[r2SCAN] orthorhombic ZrMn5Al (Pnma): Zr local moment = -0.29 μB, Al local moment = -0.04 μB
[r2SCAN] La6RhZn2 (P-62m): computed band-gap energy = 0.00 eV
[r2SCAN] tetragonal Y2Ru4Ge3P (P4mm): intraband plasma frequency = 4.36 eV, Fermi velocity vF (rms) = 5.30 ×10⁵ m/s, figure of merit ρ0λ = 15.0 ×10⁻¹⁶ Ω m², smallest principal plasma frequency = 3.80 eV, maximum Drude plasma frequency = 5.31 eV, electrical resistivity times electron mean free path (ρ·λ) for transport along the best axis = 11.0 ×10⁻¹⁶ Ω m²
[r2SCAN] hexagonal Th2Ta6O19 (P63/mcm): mean Bader effective charge QB of Th = 2.81 e, mean Bader effective charge QB of Ta = 3.07 e, mean Bader effective charge QB of O = -1.27 e
[r2SCAN] monoclinic MnAu6Sn (C2/m): B0 = 124 GPa
[r2SCAN+rVV10] Rb2SrMgI6 (R-3): average Bader volume per Rb atom = 32.6 Å3, average Bader volume per Sr atom = 20.1 Å3, average Bader volume per Mg atom = 6.6 Å3, average Bader volume per I atom = 56.1 Å3
[r2SCAN] orthorhombic CoRuIr4 (Cmc21): DOS at EF with SOC = 0.86 per eV per atom, cohesive energy including spin-orbit coupling = 6.03 eV atom⁻¹
[HSE06] triclinic YbZn2(PO4)2 (P-1): computed smallest direct gap = 1.03 eV
[r2SCAN] trigonal InGeTaO6 (P-31c): B0 = 187 GPa
[r2SCAN + spin-orbit coupling] triclinic C24H32Cl2N8O2Pt (P-1): valence-band spin splitting = 0.00 meV, valence-band spin-splitting strength αv = 0.00 eV Å, conduction-band spin splitting = 0.00 meV, spin-splitting coefficient αCB = 0.00 eV Å
[r2SCAN+rVV10] rhombohedral La8AsP3S4 (R-3m): imaginary part of the interband dielectric function at 3 eV = 5.4, imaginary part of the interband dielectric function at 5 eV = 6.9
[HSE06] YbTaF7 (P21/m): computed band-gap energy = 1.55 eV
[r2SCAN] hexagonal La3RuAl3Sn2 (P-62m): electron occupation of the 5d subshell per lanthanum atom = 2.2, centroid of the occupied La 5d PDOS (EF = 0) = -2.16 eV, electron occupation of the 4f subshell per lanthanum atom = 0.2, centroid of the occupied La 4f PDOS (EF = 0) = -1.57 eV, electron occupation of the 4d subshell per ruthenium atom = 7.4, centroid of the occupied Ru 4d PDOS (EF = 0) = -1.95 eV
[r2SCAN+rVV10 shifted to the HSE06 gap] triclinic C26H20MnN10O4S2 (P-1): refractive index for 589 nm light polarised at an angle of 29° to the a-axis = 1.53, refractive index at 589 nm in a direction 20° from the b axis = 1.95, refractive index n for 589 nm light polarised at 5° to the c axis = 2.11
[r2SCAN] orthorhombic LaMg6In6 (Immm): imaginary part of the interband dielectric function at 0.5 eV = 129, imaginary part of the interband dielectric function at 0.75 eV = 78, imaginary part of the interband dielectric function at 1 eV = 52, imaginary part of the interband dielectric function at 1.25 eV = 40, imaginary part of the interband dielectric function at 1.5 eV = 41, imaginary part of the interband dielectric function at 2 eV = 27
[r2SCAN] tetragonal Pd12InSn3 (P4/mmm), 119Sn Mössbauer spectrum: average isomer shift relative to CaSnO3 or SnO2 = 1.69 mm/s
[r2SCAN] PdCrTeO6 (P42nm): DOS at EF with SOC = 0.15 per eV per atom
[r2SCAN] monoclinic TaVCo2Ge2 (Pm): electron DOS effective mass = 0.53 mₑ, effective density of states for electrons at room temperature = 9.8e+18 per cm³, energy difference between the first and second conduction bands = 0.11 eV, hole effective mass = 1.4 mₑ, DOS effective mass m*_DOS (holes) = 2.5 mₑ, valence band effective density of states Nv at room temperature = 9.8e+19 per cm³
[r2SCAN+rVV10] CsNaTiBr6 (P312): electron DOS effective mass = 13 mₑ, effective density of states for electrons at room temperature = 1.2e+21 per cm³, energy difference between the first and second conduction bands = 0.00 eV, hole effective mass = 17 mₑ, DOS effective mass m*_DOS (holes) = 18 mₑ, valence band effective density of states Nv at room temperature = 2e+21 per cm³
[r2SCAN+rVV10] MgH4S2I2 (Cmm2): zz component of the Mg electric-field-gradient tensor in its principal axis system = -0.55 ×10²¹ V/m², ηQ(Mg) = 0.12, magnitude of CQ(Mg) = 2.62 MHz, highest-frequency Mg NQR line = 0.785 MHz, zz component of the H electric-field-gradient tensor in its principal axis system = 1.98 ×10²¹ V/m², ηQ(H) = 0.12
[r2SCAN] 3C-SiC: mean Bader effective charge QB of Si = 2.87 e, mean Bader effective charge QB of C = -2.87 e
[r2SCAN+U] Tl2MoCl2F4 (C2/m): largest magnetic moment from the spin density integrated over an atomic sphere = 1.06 μB
[r2SCAN shifted to the HSE06 gap] triclinic KZn(HPO4)(H2PO4)·H2O (P-1): refractive index for 589 nm light polarised at an angle of 38° to the a-axis = 1.52, refractive index at 589 nm in a direction 24° from the b axis = 1.54, refractive index n for 589 nm light polarised at 58° to the c axis = 1.54
[r2SCAN] tetragonal NdCoIn5 (P4/mmm): cell volume per atom = 22.7 Å^3/atom